Computed values

Formula	Case	Method	Remark	log10(θ) at adsorption-desorption equilibrium for the intact molecule, 250 °C, reactions ignored
a-SiO2 (4.1 OH/nm²)	bis(ethylcyclopentadienyl)ruthenium adsorbed on a full inhibitor layer of butanoic acid (bound by nPrCOOH + OH* → C4H7O2* + H2O; 3.4 per nm²), surface cell area 1.45 nm², p = 10 Pa	transition-state theory on HSE06-D3(BJ)//r2SCAN+rVV10	not checked against measurements; one patch of a glass that a learned potential made; the slab has a lower form; with estimated vibrations	-6.5